| formula | system | theory | remark | result |
|---|---|---|---|---|
| free-standing (101) slab of polar orthorhombic (Pca21) HfO2 with 8 cation layers | polar direction c, strained -3% along both in-plane directions, compensating ions added per 34 Å² cell: 1 OH⁻ on the positive side, 1 H⁺ on the negative side | HSE06 on r2SCAN+rVV10 geometries | not checked against measurements; sensitive to the arrangement of H; the k-mesh can miss a band edge | electron affinity (from the bulk band edge, polarization's positive face) 1.08 eV; electron affinity (from the bulk band edge, polarization's negative face) 0.93 eV |
| free-standing (101) slab of polar orthorhombic (Pca21) ZrO2 with 8 cation layers | polar c axis, OH⁻ groups added to the positive face and H⁺ ions to the negative face, 2 of each per 37 Å² surface cell | r2SCAN+rVV10 | not checked against measurements; it may have no barrier to the lower form; sensitive to the arrangement of H; only metastable; the k-mesh can miss a band edge | electron affinity (from the bulk band edge, polarization's positive face) 1.30 eV; electron affinity (from the bulk band edge, polarization's negative face) 1.05 eV |
| free-standing (111) slab of polar orthorhombic (Pca21) Hf0.5Zr0.5O2 with 5 cation layers | c as the polar axis, Hf and Zr alternating plane by plane, each face of the 45 Å² slab cell carrying 2 × (NH instead of O) | r2SCAN+rVV10 | not checked against measurements; sensitive to the arrangement of H; the k-mesh can miss a band edge | electron affinity (from the bulk band edge, polarization's positive face) 0.88 eV; electron affinity (from the bulk band edge, polarization's negative face) 2.37 eV |
| 6-cation-layer unsupported (001) slab of anatase TiO2 (space group I41/amd) | under -2% biaxial strain, clean surfaces | one-shot HSE06 on r2SCAN+rVV10 orbitals and geometries | not checked against measurements; one-shot gaps come out too wide in this compound; the k-mesh can miss a band edge | electron affinity (mean of both faces) 3.75 eV; calculated band gap (counting any surface states) 4.0 eV |